First-principles data

Task: estimate the r2SCAN meta-GGA result for ZrMo2O8 (space group Pmn21) (+1.6% biaxial strain in the (001) plane, other dimensions held) (remark: without LO-TO splitting).
Answer: highest phonon wavenumber at q = 0 (without LO–TO splitting) 1013 1/cm

Q: What does DFT (PBEsol) give for ordered In₀.₈Ga₀.₂As₀.₂Sb₀.₈ (space group Imm2, No. 44) (remark: without LO-TO splitting)?
A: The highest phonon wavenumber at q = 0 (without LO–TO splitting) is 205 1/cm.